Compound	System	Functional	Remark	Result
cubic SrTiO3 (Pm-3m) containing 1.0×10²¹ cm⁻³ substitutional H on O sites (2.08% site fraction)	neutral dopants arranged periodically, fixed undoped r2SCAN cell, without spin-orbit interaction	r2SCAN meta-GGA	not checked against measurements	energy shift upon doping of the lowest component of the split valence band maximum -0.247 eV; spectral weight carried by the lowest component of the split valence band maximum 15 %; change in energy with doping of the next-to-lowest level arising from valence band edge splitting -0.056 eV; spectral weight in the next-to-lowest level arising from valence band edge splitting 46 %; doping-induced shift of the third-lowest level into which the valence band edge splits -0.001 eV; spectral weight of the third-lowest level into which the valence band edge splits 33 %
HfO2 glass	reaction Hf-O + H2S → Hf-SH + H-O of one molecule with one Hf-O bond, for the bond with the lowest-energy transition state found	rev-vdW-DF2 on r2SCAN+rVV10 geometries	barely checked against measurements; a learned potential made the glass; probably about 0.2 eV too low, to judge by coupled cluster on molecules; the search is unsure in glasses with a metal; the molecule may have easier ways to react; the attacked bond doesn't fully break; a higher saddle may lie on the way	activation energy relative to the molecule's lowest-energy state next to the bond 0.90 eV
a-InGaO (In:Ga = 3:1)	O atom (bonded to 2 In and 1 Ga at 1.81 to 2.13 Å), defect-free quenched configuration #5	LAK on r2SCAN geometries	such values missed their lab check; a learned potential made the glass	C_Q (e²qQ/h) of ¹⁷O 4.69 MHz
GeS2 glass	reaction Ge-S + HCl → Ge-Cl + H-S of one molecule with one Ge-S bond, in the cleavage product of an individual 2.15 Å Ge–S bond chosen for a low-lying transition state, target Ge bearing 3 S, departing S shared by 2 Ge, bridging angle 105°	r2SCAN+rVV10	a learned potential made the glass; other bonds change too; the molecule splits at another bond first	Ge–S distance (attacked atom to leaving atom) 3.81 Å; Ge–Cl distance (attacked atom to the molecule's Cl) 2.13 Å; interatomic distance between the reacting molecule's Cl and the migrating H 2.94 Å; distance between the leaving-group sulfur and the transferring hydrogen 1.35 Å
(101) face of α-cristobalite (SiO2) bearing 4.9 single silanols (≡Si–OH) per square nanometre	reaction Zn-O-H* + LaCp3 → Zn-O-La(C5H5)2* + CpH (next cycle's ligand exchange; following O-H* + ZnMe2 → O-ZnMe* + CH4 and then O-ZnMe* + H2O → O-Zn(OH)* + CH4; the grafted Zn is bonded to one O and one OH of the surface), simulation box cross-sectional area: 1.63 nm2	r2SCAN+rVV10	-	top of the slab's occupied states referenced to vacuum before the step -7.45 eV; slab LUMO energy relative to vacuum before the reaction step -1.85 eV
diffusion of the pair of substitutional Mo and a vacancy on Si sites in bulk fluorite NiSi2	-	DFT (PBEsol)	not checked against measurements; not relaxed in its magnetic state	migration barrier Em 2.25 eV
Ge	C_Ge-N_Ge associate, spin-polarized, total moment 0 μB at charge state -1 and 1 μB at charge state -2, not the lowest-energy structure but a metastable one at charge state -1	DD-r2SCAN	it has rearranged away from the named sites; one charge is never the lowest (negative U); depends on the cell's size	(1-/2-) charge transition level above the VBM 0.35 eV; (1-/2-) charge transition level below the CBM 0.35 eV
bare wurtzite ZnO(10-10)	ordered monolayer of the phosphonic acid C12H11O3P (R-PO(OH)2 → RPO3H* + H*, R = biphenyl-4-yl, H* on a surface anion), 2.39 molecules per nm², 2 per cell	rev-vdW-DF2	this kind of calculation missed its lab check; such tilts were far too large; protons moved, so the layer isn't quite the equation's product	mean tilt angle θ of the tails relative to the surface normal 52.5 deg
gas-phase dissociation MnCp(CO)2(CNMe)⁺ → MnCp(CO)(CNMe) + CO⁺	CNMe: methyl isocyanide	ωB97M-V//ωB97X-D3(BJ)	not checked against measurements; the double hybrid and the other functionals disagree; a ground state's spin is unsure	ΔE of dissociation at 0 K 9.52 eV
ZrF4 (β polymorph), (100) surface	reaction Zr* + PEt3(g) → Zr(PEt3)* at a top Zr atom (originally bonded to 6 F), periodic surface cell, 1.54 nm² in area	ωB97M-V//r2SCAN+rVV10	not checked against measurements	ΔE_uptake of the ligand -1.83 eV
a-InGaZnO4 (low density, 5.24 g/cc)	O atom (of those within 4 Å) whose 1s level changes most at an O vacancy holding one H (charge -1; with two electrons trapped on metals)	LAK ΔSCF on r2SCAN geometries	not checked against measurements; a learned potential made the glass; without the cell's charged background, about 0.2 eV higher per unit of positive charge; some sites may ionize in a larger cell; some sites include a lasting rearrangement of the glass; most sites are probably less stable than at charge +1	mean O 1s binding-energy shift of the 4 sites coordinated by 2 In and 2 Zn, referenced to the mean for O in the defect-free film -0.44 eV; avg. ΔBE(O 1s) (5 sites bonded to 1 In + 1 Ga + 1 Zn, vs. mean O BE of the defect-free film) -0.38 eV
bare Nb(110) surface	reaction H2O → OH* + H* (dissociative adsorption), slab model with a 1.23 nm² lateral cell	RPBE//r2SCAN+rVV10	not checked against measurements	E_ads before reaction (negative = bound) -0.22 eV; energy change on going from the separated reactants to the product -2.26 eV